Mo5Se9Te (space group Cm, monoclinic), ultrathin sheet, layer count 1 by r2SCAN+D3(BJ) → average nearest-neighbor distance 2.538 Å, thickness between the outermost atoms 3.634 Å, lattice parameter a 3.328 Å, unit-cell edge length b 28.78 Å
Zr3CoBi(100) surface (space group P2_1/m, monoclinic), film thickness 13.5 Å by r²SCAN → average nearest-neighbor distance 2.636 Å, slab thickness between the outermost nuclei 11.60 Å, minimum interatomic distance 2.380 Å
YbCeSe3(110) surface (space group Cmcm, orthorhombic), film thickness 11.4 Å by GGA-PBEsol → average nearest-neighbor distance 2.774 Å, slab thickness between the outermost nuclei 10.24 Å, minimum interatomic distance 2.734 Å
AuCoO2(11-20) surface (space group R-3m, rhombohedral), film thickness 10.0 Å by r²SCAN → average nearest-neighbor distance 1.932 Å, slab thickness between the outermost nuclei 8.655 Å, minimum interatomic distance 1.840 Å
V4AgTe8(001) surface (space group F-43m, cubic), film thickness 5.4 Å by r²SCAN → average nearest-neighbor distance 2.659 Å, slab thickness between the outermost nuclei 3.272 Å, minimum interatomic distance 2.602 Å
WInO4(010) surface (space group Cmmm, orthorhombic), film thickness 7.0 Å by r²SCAN → average nearest-neighbor distance 1.996 Å, slab thickness between the outermost nuclei 6.410 Å, minimum interatomic distance 1.948 Å
Mo2Pd3 (space group I4/mmm), (110) surface, 7.7 Å film by r²SCAN → average nearest-neighbor distance 2.621 Å, slab thickness between the outermost nuclei 5.899 Å, minimum interatomic distance 2.542 Å
BaCu2P2(100) surface (space group P4/nmm, tetragonal), film thickness 6.3 Å by r²SCAN → average nearest-neighbor distance 2.540 Å, slab thickness between the outermost nuclei 4.631 Å, minimum interatomic distance 2.353 Å
BaNi2Si (space group R-3m), (11-20) surface, 12.0 Å film by r²SCAN → average nearest-neighbor distance 2.511 Å, slab thickness between the outermost nuclei 11.37 Å, minimum interatomic distance 2.284 Å
Ti3W3Al2(10-10) surface (space group R32, rhombohedral), film thickness 6.1 Å by r²SCAN → average nearest-neighbor distance 2.588 Å, slab thickness between the outermost nuclei 4.874 Å, minimum interatomic distance 2.513 Å
BaPd2Au (space group R-3m), (10-10) surface, 8.0 Å film by r²SCAN → average nearest-neighbor distance 2.749 Å, slab thickness between the outermost nuclei 6.892 Å, minimum interatomic distance 2.672 Å
Nb2WMo(110) surface (space group Fm-3m, cubic), film thickness 4.5 Å by r²SCAN → average nearest-neighbor distance 2.653 Å, slab thickness between the outermost nuclei 2.201 Å, minimum interatomic distance 2.652 Å
Ga3As2Sb(10-10) surface (space group P31m, trigonal), film thickness 12.3 Å by r²SCAN → average nearest-neighbor distance 2.470 Å, slab thickness between the outermost nuclei 11.05 Å, minimum interatomic distance 2.405 Å
Fe3Ga2, (10-11) thin film, ca. 8 Å thick, outermost iron exchanged for molybdenum by GGA-PBEsol → average nearest-neighbor distance 2.381 Å, thickness between the outermost atoms 7.682 Å, distance from a substituted site to the nearest host atom in the film 2.258 Å
VSnS4(110) surface (space group Imma, orthorhombic), film thickness 9.8 Å by r²SCAN → average nearest-neighbor distance 2.349 Å, slab thickness between the outermost nuclei 7.960 Å, minimum interatomic distance 2.178 Å
Ge2SeTe(11-20) surface (space group R3m, rhombohedral), film thickness 8.2 Å by HSE → average nearest-neighbor distance 2.629 Å, slab thickness between the outermost nuclei 6.335 Å, minimum interatomic distance 2.493 Å
AuInTe2(100) surface (space group P2_1, monoclinic), film thickness 20.5 Å by GGA-PBEsol → average nearest-neighbor distance 2.664 Å, slab thickness between the outermost nuclei 17.43 Å, minimum interatomic distance 2.594 Å
Li2SrSe2(11-20) surface (space group P-3m1, trigonal), film thickness 12.9 Å by HSE → average nearest-neighbor distance 2.637 Å, slab thickness between the outermost nuclei 10.70 Å, minimum interatomic distance 2.488 Å
ThAsS(101) surface (space group P4/nmm, tetragonal), film thickness 3.6 Å by r²SCAN → average nearest-neighbor distance 2.710 Å, slab thickness between the outermost nuclei 2.809 Å, minimum interatomic distance 2.533 Å
Mg2ZrIr3(010) surface (space group Cmmm, orthorhombic), film thickness 6.7 Å by r²SCAN → average nearest-neighbor distance 2.642 Å, slab thickness between the outermost nuclei 4.975 Å, minimum interatomic distance 2.572 Å
BeZnTe2(110) surface (space group I-42d, tetragonal), film thickness 8.3 Å by HSE → average nearest-neighbor distance 2.454 Å, slab thickness between the outermost nuclei 6.845 Å, minimum interatomic distance 2.367 Å
LaMnTiGe2(100) surface (space group I-4m2, tetragonal), film thickness 4.1 Å by GGA-PBEsol (remark: doubtful) → average nearest-neighbor distance 2.568 Å, slab thickness between the outermost nuclei 3.266 Å, minimum interatomic distance 2.408 Å
AuCuIn(110) surface (space group I4mm, tetragonal), film thickness 9.6 Å by r²SCAN → average nearest-neighbor distance 2.774 Å, slab thickness between the outermost nuclei 7.819 Å, minimum interatomic distance 2.729 Å
Cd4ZnS4Te(100) surface (space group I-4m2, tetragonal), film thickness 4.1 Å by HSE → average nearest-neighbor distance 2.433 Å, slab thickness between the outermost nuclei 4.829 Å, minimum interatomic distance 2.252 Å